First-principles data

At the r²SCAN+rVV10 level, In(TeO3)Cl (P21/c) shows a high-frequency edge of the phonon DOS of 803 1/cm, a highest LO phonon frequency at Γ of 803 1/cm, an average phonon frequency of 299 1/cm, a Debye temperature from the first moment of the phonon density of states of 574 K, a width of the widest forbidden frequency range between phonon bands of 77 1/cm and a zero-point energy of 55.6 meV atom⁻¹.
At the r²SCAN + spin-orbit coupling level, electrons in BaPd₂Se₄ (P2₁/m, #11) (remark: The undoped crystal's own electrons and holes change the coefficient by 10 μV/K or more up to 10¹⁸ per cm³ at 600 K and up to 10¹⁹ at 900 K, and the second set's often at heavier doping and lower temperature too. Those values hang on the gap, and on giving electrons and holes the same relaxation time. r2SCAN usually makes a gap too narrow. HSE06 gives these bands a gap of 1.09 eV) shows an absolute Seebeck coefficient S(T = 300 K) at doping level N = 1e+18 cm⁻³ of -462 μV K⁻¹, an absolute Seebeck coefficient S(T = 300 K) at doping level N = 1e+19 cm⁻³ of -267 μV K⁻¹, an absolute Seebeck coefficient S(T = 300 K) at doping level N = 1e+20 cm⁻³ of -96 μV K⁻¹ and an absolute Seebeck coefficient S(T = 300 K) at doping level N = 1e+21 cm⁻³ of -17 μV K⁻¹.
According to r²SCAN, La₂Pd₂Ag (P4/mbm, #127) has a TCR at 300 K of 0.34 % per K, a ρ(77 K) of 12 uOhm cm, a 300 K resistivity of a 8 nm line along the most conductive of the three axes of 54 uOhm cm, a current-weighted electron mean free path at 300 K of 4.0 nm, a τ_Drude (300 K) of 7.3 fs and an electronic thermal conductivity κ_e at 300 K estimated using the Wiedemann-Franz law of 13 W m⁻¹ K⁻¹.
According to r²SCAN, ZnP2 (Pna21) has a position of the strongest Raman peak of 422 1/cm, a percent area of the most intense Raman band of 26, a Raman efficiency dS/dΩ of the most intense line of 710 ×10⁻⁹ per cm per sr, a Raman efficiency summed over all modes of 2800 ×10⁻⁹ per cm per sr and an average electronic dielectric constant of 8.94.
According to r²SCAN, BaSr₃Ti₄O₁₂ (I4mm, #107) has an average electronic dielectric constant of 5.50, an average polar optical phonon energy ħω_po of 83 meV and a mean energy of the phonon modes ⟨E_ph⟩ of 40 meV.
At the r²SCAN level, MoO3 (P63) shows a high-frequency dielectric constant of 5.64, an ionic permittivity of 9.99, a refractive index n of 2.37, an optical birefringence of 0.106, a sub-gap reflectivity R of 0.166 and an electronic polarizability α_e of 7.08 Å³ per formula unit. As measured, MoO3 (Pnma) has an electronic permittivity of 5.7 and a refractive index of 2.3.
At the r²SCAN level, Eu₂H₃Br (P-3m1, #164) shows a theoretical bandgap of 0.32 eV.
At the r²SCAN level, YBiO₄ (P2₁/c, #14) (T/K = 300) shows a phononic part of the thermal conductivity for heat flow along the crystallographic a axis of 2.0 W m⁻¹ K⁻¹, a κ_L along b of 2.8 W m⁻¹ K⁻¹ and a κ_lat (c axis) of 3.3 W m⁻¹ K⁻¹.
According to r²SCAN, 2H-silver gallium oxide (P6₃/mmc, #194) has a static relative permittivity of 10.6.
At the r²SCAN level, Tb₃NS₃ (Pnma, #62) shows a phonon free energy F_ph(50 K) of 40 meV atom⁻¹, a phonon free energy F_ph(100 K) of 36 meV atom⁻¹, a phonon free energy F_ph(200 K) of 20 meV atom⁻¹, a phonon free energy F_ph(298 K) of -7 meV atom⁻¹, a phonon free energy F_ph(600 K) of -130 meV atom⁻¹ and a phonon free energy F_ph(1000 K) of -351 meV atom⁻¹.
At the HSE06 + spin-orbit coupling level, holes in RuSi₂ (Cmce, #64) shows an absolute Seebeck coefficient S(T = 300 K) at doping level N = 1e+18 cm⁻³ of 284 μV K⁻¹, an absolute Seebeck coefficient S(T = 300 K) at doping level N = 1e+19 cm⁻³ of 114 μV K⁻¹ and an absolute Seebeck coefficient S(T = 300 K) at doping level N = 1e+20 cm⁻³ of 39 μV K⁻¹.
According to HSE06 + spin-orbit coupling, electrons in Ca₃BN₃ (P4/mmm, #123) has a peak thermoelectric power factor per relaxation time at 600 K for a thermopower magnitude of 100 μV/K or more of 7.0 ×10¹⁰ W/(m K² s) and a peak thermoelectric power factor per relaxation time at 900 K for a thermopower magnitude of 100 μV/K or more of 13 ×10¹⁰ W/(m K² s).
According to r²SCAN+U, BaFe2(PO4)2 (P1) (at 600 K) has a median heat-carrier speed in the most thermally conductive direction of 2.1 km s⁻¹ and a κ-weighted median phonon lifetime for transport along the most conductive direction of 1.9 ps.
According to r²SCAN, SrInF₅ (C2/c, #15) (T/K = 300) has a lattice contribution to the thermal conductivity along a within one grain of size 100 nm of 2.3 W m⁻¹ K⁻¹, a grain-interior phonon thermal conductivity parallel to b at 100 nm grain size of 1.5 W m⁻¹ K⁻¹ and a lattice thermal conductivity along the c axis within a single 100 nm grain of 2.1 W m⁻¹ K⁻¹.
According to r²SCAN, Sr₄OF₆ (P4₂/nmc, #137) has a single-axis rms displacement u_rms (Sr, 298 K) of 0.087 Å, a single-axis rms displacement u_rms (O, 298 K) of 0.094 Å and a single-axis rms displacement u_rms (F, 298 K) of 0.107 Å.
According to r²SCAN+U and HSE06, KCr(SO4)2 (P-3) has a centre of the most intense infrared absorption band of 1028 1/cm, an integrated molar absorption coefficient of the strongest IR band of 5439 km/mol, a sum of IR intensities of 9320 km/mol and a highest polar longitudinal optical phonon frequency of 1287 1/cm.